According to RPBE, N2 on clean Pt(111) (molecular adsorption, coverage 0.94 nm⁻²) (remark: the same calculation in r2SCAN+rVV10 missed its lab check) has an adsorption energy (negative if bound) of 0.11 eV.

At the rev-vdW-DF2 level, RuCl4 adsorbed on Ru(0001) precovered with 5.9 CH3 per nm² (1.02 nm² cell) (remark: this method missed its lab check on clean surfaces) shows an adsorption energy (negative if bound) of -4.29 eV.

According to ωB97M-V//r2SCAN+rVV10, hexafluorobutadiene adsorbed on bare monoclinic HfO2(001) (molecular adsorption, coverage 0.95 nm⁻²) (remark: not checked against measurements; the surface is metastable, as it has a lower form; at best metastable, as a reacted form is lower in r2SCAN+rVV10; a bond of the surface opens) has an adsorption energy (negative if bound) of -2.50 eV.

According to optB88-vdW//rev-vdW-DF2, SiO adsorbed on Si-terminated Mo3Si(110) precovered with 17.7 Si per nm² (1.35 nm² cell) (remark: the same calculation in rev-vdW-DF2 missed its lab check on clean surfaces; the surface itself rearranges; the search may have missed a lower arrangement of the layer) has an adsorption energy (negative if bound) of -2.71 eV and a change in adsorption energy from the clean surface (positive if weaker) of -0.19 eV.

According to optB88-vdW//rev-vdW-DF2, Co(acac)3 adsorbed on Co/Si-terminated CoSi(100) precovered with 10.2 H per nm² (1.56 nm² cell, acac: acetylacetonate) (remark: the same calculation in rev-vdW-DF2 missed its lab check on clean surfaces) has an adsorption energy (negative if bound) of -0.92 eV.

At the RPBE-D3//r2SCAN+rVV10 level, SiMe4 adsorbed on GaN(0001), with OH on three in four of the top Ga atoms and H2O on the rest (molecular adsorption, coverage 0.95 nm⁻²) (remark: not checked against measurements; the slab has an unscreened polarization field; the surface is metastable, as it has a lower form) shows an adsorption energy (negative if bound) of -0.36 eV.

According to optB88-vdW//rev-vdW-DF2, MoF5 adsorbed on Mo(110) precovered with 10.7 F per nm² (1.12 nm² cell) (remark: the same calculation in rev-vdW-DF2 missed its lab check on clean surfaces; the layer rearranges into a higher form than its reference, and a lower one may exist; an adsorbed state may be short-lived; it may split as it lands; the layer has a lower arrangement that the search missed) has an adsorption energy (negative if bound) of -2.59 eV and a change in adsorption energy from the clean surface (positive if weaker) of 1.50 eV.

According to rev-vdW-DF2//r2SCAN+rVV10, SiH3(NiPr2) adsorbed on a free monolayer of WS2 (coverage 0.72 per nm², intact) (remark: not checked against measurements) has an adsorption energy (negative if bound) of -0.51 eV.

At the rev-vdW-DF2 level, N2H4 adsorbed on CH2CHCH2-precovered Rh(211) with 2.8 CH2CHCH2 per nm² (supercell area of 1.07 nm²) (remark: this method missed its lab check on clean surfaces) shows an adsorption energy (negative if bound) of -1.30 eV and a change in adsorption energy from the clean surface (positive if weaker) of 0.49 eV.

According to rev-vdW-DF2, HCl adsorbed on Al-terminated Al3Ti(110) precovered with 11.4 Cl per nm² (1.4 nm² cell) (remark: this method missed its lab check on clean surfaces; the surface itself rearranges; the layer rearranges into a lower form than its reference; an adsorbed state may be short-lived; the layer has a lower arrangement that the search missed; may include a further rebuilding of the surface) has an adsorption energy (negative if bound) of -0.26 eV and a change in adsorption energy from the clean surface (positive if weaker) of -0.01 eV.

According to r2SCAN+rVV10, C2H6 on chlorinated r-TiO2(110) with terminal and bridging Cl densities of 2.6 and 2.6 nm⁻² (molecular adsorption, coverage 0.87 nm⁻²) (remark: not checked against measurements; depends on the slab's thickness) has an adsorption energy (negative if bound) of -0.50 eV.

According to r2SCAN+rVV10, iPrOH adsorbed on bare hexagonal La2O3(0001) (molecular adsorption, coverage 0.83 nm⁻²) has an adsorption energy (negative if bound) of -0.89 eV.

According to RPBE-D3//r2SCAN+rVV10, pyrrole adsorbed on Si(111), with one H on each top Si atom (coverage 0.87 per nm², intact) (remark: not checked against measurements) has an adsorption energy (negative if bound) of -0.32 eV.

At the HSE06-D3//r2SCAN+rVV10 level, O3 on the (111) face of fluorinated bixbyite In2O3 with 10.1 F/nm² (molecular adsorption, coverage 0.56 nm⁻²) (remark: not checked against measurements; one of several forms of this termination) shows an adsorption energy (negative if bound) of -0.38 eV.

According to rev-vdW-DF2//r2SCAN+rVV10, SiMe3Cl adsorbed on fluorinated monoclinic ZrO2(001), with 7.5 bridging F per nm² (coverage 0.93 per nm², intact) (remark: not checked against measurements; at best metastable, as a reacted form is lower in r2SCAN+rVV10) has an adsorption energy (negative if bound) of -0.66 eV.